DFT results

compound	space group	case	functional	remark	result
Al2SiSe	I-42d	holes	HSE06+SOC	-	thermoelectric power (TEP) at 600 K with doping of 1e+18 per cubic centimetre 712 μV K⁻¹; thermoelectric power (TEP) at 600 K with doping of 1e+19 per cubic centimetre 514 μV K⁻¹; thermoelectric power (TEP) at 600 K with doping of 1e+20 per cubic centimetre 318 μV K⁻¹; thermoelectric power (TEP) at 600 K with doping of 1e+21 per cubic centimetre 139 μV K⁻¹
TbAuGe	P63mc	holes	HSE06	-	thermoelectric power (TEP) at 600 K with doping of 1e+18 per cubic centimetre -26 μV K⁻¹; thermoelectric power (TEP) at 600 K with doping of 1e+19 per cubic centimetre -25 μV K⁻¹; thermoelectric power (TEP) at 600 K with doping of 1e+20 per cubic centimetre -9 μV K⁻¹
rhombohedral Sr2Ti7O16	R-3	mobile electrons	r2SCAN+SOC	The electrons are so heavy that they may hop rather than move in bands, which the calculation assumes	thermoelectric power (TEP) at 600 K with doping of 1e+18 per cubic centimetre -862 μV K⁻¹; thermoelectric power (TEP) at 600 K with doping of 1e+19 per cubic centimetre -664 μV K⁻¹; thermoelectric power (TEP) at 600 K with doping of 1e+20 per cubic centimetre -465 μV K⁻¹; thermoelectric power (TEP) at 600 K with doping of 1e+21 per cubic centimetre -265 μV K⁻¹
monoclinic PdSiSe3	C2/m	mobile electrons	r2SCAN+SOC	The undoped crystal's own electrons and holes change the coefficient by 10 μV/K or more up to 10¹⁸ per cm³ at 900 K, and the second set's often at heavier doping and lower temperature too. Those values hang on the gap, and on giving electrons and holes the same relaxation time. r2SCAN usually makes a gap too narrow. HSE06 gives these bands a gap of 1.82 eV	thermoelectric power (TEP) at 600 K with doping of 1e+18 per cubic centimetre -580 μV K⁻¹; thermoelectric power (TEP) at 600 K with doping of 1e+19 per cubic centimetre -383 μV K⁻¹; thermoelectric power (TEP) at 600 K with doping of 1e+20 per cubic centimetre -202 μV K⁻¹; thermoelectric power (TEP) at 600 K with doping of 1e+21 per cubic centimetre -82 μV K⁻¹